Computed values

MgInGaHfO6 in R3 by HSE06+BSE => refractive index at λ = 589 nm from the Bethe–Salpeter equation 2.110
InAlB2N4 in Pm by G0W0+BSE => refractive index at λ = 589 nm from the Bethe–Salpeter equation 2.350
Mg4HfGe3O12 in P-1 by G0W0+BSE => refractive index at λ = 589 nm from the Bethe–Salpeter equation 1.911
barium strontium oxide BaSr3O4 in Pm-3m, at p = 6 GPa by HSE06+BSE => refractive index at λ = 589 nm from the Bethe–Salpeter equation 2.021
SrCaO2 in P-4m2 by HSE06+BSE => refractive index at λ = 589 nm from the Bethe–Salpeter equation 1.927
Li4SSe in P4/mmm by HSE06+BSE => refractive index at λ = 589 nm from the Bethe–Salpeter equation 2.261
cadmium zinc scandium oxide CdZnSc4O8 in F-43m, constrained to the CdZnIn4O8 lattice by HSE06+BSE => refractive index at λ = 589 nm from the Bethe–Salpeter equation 2.139
sodium lithium strontium bromide NaLiSrBr4 in Cm by HSE06+BSE => refractive index at λ = 589 nm from the Bethe–Salpeter equation 1.871
zinc-blende magnesium selenide, (001) in-plane biaxial strain of +1.5% by HSE06+BSE => refractive index at λ = 589 nm from the Bethe–Salpeter equation 2.458; vs observed: unstrained MgSe (phase not stated): refractive index = 2.42 (at 589 nm)
Ba3Ga3Ge2SbO14 in P321 by HSE06+BSE => refractive index at λ = 589 nm from the Bethe–Salpeter equation 1.909
silver yttrium oxide AgYO2 in P6_3/mmc by HSE06+BSE => refractive index at λ = 589 nm from the Bethe–Salpeter equation 2.326
barium magnesium oxide BaMg2O3 in Immm, (100) in-plane biaxial strain of +1.6% by HSE06+BSE => refractive index at λ = 589 nm from the Bethe–Salpeter equation 2.017
Al3BN4 in P-43m, at p = 4.5 GPa by HSE06+BSE => refractive index at λ = 589 nm from the Bethe–Salpeter equation 2.213
calcium dichloride in Fm-3m by G0W0+BSE => refractive index at λ = 589 nm from the Bethe–Salpeter equation 1.814; vs observed: CaCl2 (Pnnm): refractive index = 1.52 (at 589 nm, 298 K)
cubic BaZrO3 in Pm-3m, -1% uniaxial strain along [001] by G0W0+BSE => refractive index at λ = 589 nm from the Bethe–Salpeter equation 2.239
AlB2N3 in Cm, ε_[100] = -3%, uniaxial by HSE06+BSE => refractive index at λ = 589 nm from the Bethe–Salpeter equation 2.340
Ga4AlBN6 in R3, -1% uniaxial strain along [0001] by HSE06+BSE => refractive index at λ = 589 nm from the Bethe–Salpeter equation 2.301
Be6S5O in P31m, (0001) in-plane biaxial strain of +0.8% by HSE06+BSE => refractive index at λ = 589 nm from the Bethe–Salpeter equation 2.422
InSiO3 in P-31m by HSE06+BSE => refractive index at λ = 589 nm from the Bethe–Salpeter equation 1.951
B3 burnt lime by HSE06+BSE => refractive index at λ = 589 nm from the Bethe–Salpeter equation 1.984; vs observed: CaO (phase not stated): refractive index = 1.837 (at 589 nm, made by fusion)
gahnite (zinc aluminate), -1.5% biaxial strain parallel to (001), zero out-of-plane strain by HSE06+BSE => refractive index at λ = 589 nm from the Bethe–Salpeter equation 1.821; vs observed: unstrained ZnAl2O4 (gahnite, Fd-3m): refractive index = 1.78 (at 589 nm)
GaAlO3 in R3m, at 0.5 GPa by HSE06+BSE => refractive index at λ = 589 nm from the Bethe–Salpeter equation 1.958
CdSiN2 in I-42d by HSE06+BSE => refractive index at λ = 589 nm from the Bethe–Salpeter equation 2.377
magnesium zinc sulfide MgZnS2 in R3m, constrained to the MgZnSe2 lattice by HSE06+BSE => refractive index at λ = 589 nm from the Bethe–Salpeter equation 2.533
BaSr2ZrSn2O9 in P3m1 by G0W0+BSE => refractive index at λ = 589 nm from the Bethe–Salpeter equation 2.064
SrZrO3 in Pnma, +6.75% shear strain between [010] and [100] by HSE06+BSE => refractive index at λ = 589 nm from the Bethe–Salpeter equation 2.169
indium gallium aluminum nitride InGaAl2N4 in I-42m by G0W0+BSE => refractive index at λ = 589 nm from the Bethe–Salpeter equation 2.348
GeSiO4 in Cmmm, at p = 3 GPa by HSE06+BSE => refractive index at λ = 589 nm from the Bethe–Salpeter equation 1.921
magnesium zinc oxide Mg5ZnO6 in P4/mmm, (001) in-plane biaxial strain of +1% by HSE06+BSE => refractive index at λ = 589 nm from the Bethe–Salpeter equation 1.870
lutetium hafnate in C2/m by HSE06+BSE => refractive index at λ = 589 nm from the Bethe–Salpeter equation 1.967
GaAl4PN4 in P1 by HSE06+BSE => refractive index at λ = 589 nm from the Bethe–Salpeter equation 2.496
Zn2SiO4 in I-42d, at 9 GPa by HSE06+BSE => refractive index at λ = 589 nm from the Bethe–Salpeter equation 1.832; vs observed: Zn2SiO4 (willemite, R-3) at ambient pressure: refractive index = 1.691 (at 589 nm)